First-principles data

- Zr7Bi intermetallic (Fm-3m, cubic): r2SCAN Fermi-level DOS projected onto Zr 4d orbitals (per eV per Zr atom) 1.25, Fermi-level DOS projected onto Bi 6s orbitals (per eV per Bi atom) 0.029, Fermi-level DOS projected onto Bi 6p orbitals (per eV per Bi atom) 0.12
- bismuth indium sulfide (BiIn3S4) (Cc, monoclinic): r2SCAN+rVV10 Pugh's ductility index (B/G) 2.36, vl 3.24 km s⁻¹, vt 1.69 km s⁻¹, average sound velocity 1.89 km s⁻¹, Debye temperature (ΘD) 191 K, glass limit of κ_lat 0.43 W/(m·K)
- PtF6 (Pnma): r2SCAN+rVV10 calculated band gap 0.00 eV
- MgTiIrGa intermetallic (F-43m, cubic): r2SCAN 400–700 nm absorption cross section per volume of a sphere in water in the small-particle limit 13 μm²/μm³, 700–1350 nm absorption cross section per volume of a sphere in water in the small-particle limit 2.5 μm²/μm³